Simulation summary

H2 adsorbed on Al-terminated γ-TiAl(110) precovered with 10.2 CH3 per nm², slab area 1.37 × 10⁻¹⁴ cm² per cell
functional: rev-vdW-DF2
remark: the surface itself rearranges; the layer rearranges into a lower form than its reference; the layer has a lower arrangement that the search missed; may include a further rebuilding of the surface
intramolecular H–H bond length of the adsorbed species: 0.75 Å

H2 adsorbed on Si-terminated CoSi2(111) precovered with 9.9 Cl per nm², slab area 1.12 × 10⁻¹⁴ cm² per cell
functional: rev-vdW-DF2
remark: the surface itself rearranges; the layer rearranges into a lower form than its reference; may include a further rebuilding of the surface
intramolecular H–H bond length of the adsorbed species: 0.75 Å